DFT results

Q: What does vdW-DF2 give for In2CuAu2Ni [P3m1]?
A: The DOS within ~0.2 eV of EF is 0.302 states/eV per atom.

Task: estimate the r2SCAN meta-GGA result for CdRh2Nd [Pmma].
Answer: DOS within ~0.2 eV of EF 0.851 states/eV per atom

Q: What does TASK give for HfV2SSe5 [P3m1] (on the lattice of HfZr2SSe5)?
A: The DOS within ~0.2 eV of EF is 0.659 states/eV per atom, the spin polarization P close to the Fermi level is 81.35 % and the maximum atom-resolved spin moment is 1.907 Bohr magnetons.

Q: What does revTPSS give for CoIr [Pm-3m] (remark: not the ground state)?
A: The DOS within ~0.2 eV of EF is 1.461 states/eV per atom, the mean Fermi velocity ⟨vF⟩ is 3.357 10⁵ m/s, the spin polarization P close to the Fermi level is -20.90 % and the maximum atom-resolved spin moment is 2.056 Bohr magnetons.

Q: What does DFT (PBEsol) give for A15 Nb3Si [Pm-3n] (+2.4% uniaxial strain along [001])?
A: The DOS within ~0.2 eV of EF is 1.244 states/eV per atom and the axial stress under uniaxial loading (tensile positive) is 5.320 GPa.

Task: estimate the v2-sregTM result for SrFe2Se4 [I4/m].
Answer: DOS within ~0.2 eV of EF 0.789 states/eV per atom, spin polarization P close to the Fermi level 21.60 % and maximum atom-resolved spin moment 1.797 Bohr magnetons

Q: What does r2SCAN meta-GGA give for CuBa2O3 [Immm] ((001) plane strained biaxially by -2.4%)?
A: The DOS within ~0.2 eV of EF is 0.117 states/eV per atom and the mean in-plane stress σ∥ (positive = tensile) is -4.252 GPa.

Q: What does HSE06 hybrid DFT give for Ce2N2Cl5 [Cmmm] (2 GPa) (remark: doubtful)?
A: The DOS within ~0.2 eV of EF is 0.564 states/eV per atom.

Q: What does HSE06 hybrid DFT give for Co3Si [P6_3/mmc]?
A: The DOS within ~0.2 eV of EF is 0.478 states/eV per atom.

Task: estimate the HSE12s result for Zr4Sn4CN [C2/m].
Answer: DOS within ~0.2 eV of EF 0.644 states/eV per atom

Task: estimate the TASK result for Al6CuAgNi2 [P3m1].
Answer: DOS within ~0.2 eV of EF 0.167 states/eV per atom

Q: What does HSE06 hybrid DFT give for Pt2WSe3Te3 [Cm] (4 GPa)?
A: The DOS within ~0.2 eV of EF is 0.494 states/eV per atom.

Task: estimate the TM result for UCoGa5 [P4/mmm] (+0.5% biaxial strain in the (001) plane).
Answer: DOS within ~0.2 eV of EF 0.522 states/eV per atom

Q: What does rVV10 give for KPtH3 [P63/mmc] (remark: doubtful)?
A: The DOS within ~0.2 eV of EF is 0.088 states/eV per atom.

Task: estimate the vdW-DF3-opt2 result for SnZr4C2Se [P-6m2].
Answer: DOS within ~0.2 eV of EF 0.361 states/eV per atom

Q: What does rev-vdW-DF2 give for MoTi2SiGe5 [C2]?
A: The DOS within ~0.2 eV of EF is 0.321 states/eV per atom.

Q: What does DFT-LDA give for NbO [P-6m2]?
A: The DOS within ~0.2 eV of EF is 0.537 states/eV per atom and the mean Fermi velocity ⟨vF⟩ is 6.085 10⁵ m/s.

Task: estimate the DFT (PBEsol) result for white tin (Sn) (+2.25% shear, axes [110] and [001]).
Answer: DOS within ~0.2 eV of EF 0.464 states/eV per atom, mean Fermi velocity ⟨vF⟩ 12.84 10⁵ m/s, elastic strain energy 0.844 meV per atom and σ_shear 0.459 GPa

Q: What does AM05 give for GaAlTe2 [P4/nmm] ((001) plane strained biaxially by -0.5%) (remark: doubtful: the k-mesh, or the interpolation on it, may be too coarse)?
A: The DOS within ~0.2 eV of EF is 0.424 states/eV per atom.

Q: What does v2-sregTM give for B2 NiMn [Pm-3m] (+2% uniaxial strain along [001])?
A: The DOS within ~0.2 eV of EF is 0.700 states/eV per atom, the mean Fermi velocity ⟨vF⟩ is 3.315 10⁵ m/s, the spin polarization P close to the Fermi level is -60.35 % and the maximum atom-resolved spin moment is 3.539 Bohr magnetons.

Q: What does r2SCAN meta-GGA give for Ti4Si3Ge [P2/m] (+3% [100] uniaxial strain)?
A: The DOS within ~0.2 eV of EF is 0.542 states/eV per atom, the elastic strain energy is 4.726 meV per atom and the axial stress under uniaxial loading (tensile positive) is 3.068 GPa.

Task: estimate the MN15-L result for WC [P4/nmm].
Answer: DOS within ~0.2 eV of EF 0.463 states/eV per atom and mean Fermi velocity ⟨vF⟩ 7.422 10⁵ m/s

Q: What does SOGGA give for Al5RhNiCo2Ru [Amm2]?
A: The DOS within ~0.2 eV of EF is 0.368 states/eV per atom, the spin polarization P close to the Fermi level is 6.90 % and the maximum atom-resolved spin moment is 0.169 Bohr magnetons.

Q: What does r2SCAN meta-GGA give for Rh2Cu3Pt3 [C222] (on the lattice of Rh2Ir3Pt3)?
A: The DOS within ~0.2 eV of EF is 1.229 states/eV per atom.